Calculated properties

Calculations on Fe3Co2Ni7 (P2/m, #10) with r²SCAN yield a heat of formation of -0.1 eV atom⁻¹. Calculations on the (11-20) surface of ordered Cd0.5Zn0.5O (R3m, #160) (d_slab = 6.9 Å) with MACE-MPA-0+D3(BJ) (machine-learned potential) yield a surface energy per unit area of 0.9 J/m^2. Calculations on B on a lattice site (B(C)) in rhombohedral graphite (carbon) (R-3m, #166) (1 out of 32) with LDA yield a theoretical largest eigenvalue gap in the neighborhood of the Fermi level of 0.253 eV and a theoretical E_gap (HOMO-LUMO) of 0.000 eV. Measurements on undoped C (diamond, Fd-3m) find a band gap of 5.6 eV. With r²SCAN+D3(BJ)-ATM, we obtain for monoclinic yttrium niobate a heat of formation of -3.5 eV atom⁻¹. Calculations on Zn replacing Fe (Zn(Fe)) in Fe2Co3 (I4/mmm, #139) (with 25% zinc) with r²SCAN+rVV10 yield an average DOS within approximately ±0.4 eV of the Fermi level of 0.574 states/eV per atom, a spin polarisation in the vicinity of the Fermi level of -51.38 %, a total spin moment per cell of 19.08 Bohr magnetons and a highest spin magnetic moment among all atomic sites of 2.957 Bohr magnetons. Calculations on ordered InSe0.5S0.5 (P-3m1, #164) with r²SCAN yield an effective mass of electrons of 0.14 m0. Calculations on a neutral Ga vacancy (V(Ga)) (4-fold site) in Ga2CS (P3m1, #156) (36-atom supercell, +2% in-plane biaxial strain, (0001)-oriented in the ordered crystal's frame, pure-element reservoirs) with MACE-MPA-0 (machine-learned potential) yield a ΔE_f of 1.1 eV. With GGA-PBEsol, we obtain for the (001) surface of PtCu2Al2 (C2/m, #12) (d_slab = 17.8 Å) an average DOS within approximately ±0.2 eV of the Fermi level of 0.306 states/eV per atom. With MS2, we obtain for the (110) surface of antifluorite sodium selenide (Fm-3m, #225) (d_slab = 9.7 Å) an electron affinity χ of 2.2 eV. With GGA-PBEsol, we obtain for Cd replacing Ag (Cd(Ag)) (site 4 of 4) in Ag6AlSn (Pmm2, #25) (1 out of 24) an average DOS within approximately ±0.4 eV of the Fermi level of 0.282 states/eV per atom. With LAK, we obtain for a neutral Si vacancy in Ge3Si (P-6m2) (32-atom cell, Ge-rich) a ΔE_f of 3.0 eV. With PW91, we obtain for the (111) surface of rhodium metal (Rh) (d_slab = 6.5 Å) an average DOS within approximately ±0.2 eV of the Fermi level of 1.811 states/eV per atom. Calculations on W replacing Ta (W(Ta)) in Li2TaNbO6 (R3, #146) (1 out of 4) with LAK (remark: doubtful) yield a total spin moment per cell of 0.333 Bohr magnetons and a highest spin magnetic moment among all atomic sites of 0.237 Bohr magnetons. With GGA-PBE, we obtain for the (001) surface of CuAuSn (I4/mmm, #139) (d_slab = 19.4 Å) an average DOS within approximately ±0.2 eV of the Fermi level of 0.445 states/eV per atom. With r²SCAN, we obtain for the (110) surface of rock-salt indium monoselenide (d_slab = 6.3 Å) (remark: doubtful) an average DOS within approximately ±0.2 eV of the Fermi level of 0.322 states/eV per atom. Calculations on boron nitride (BN) (P-6m2, #187) with LDA yield an elastic constant C44 of 8.24 GPa.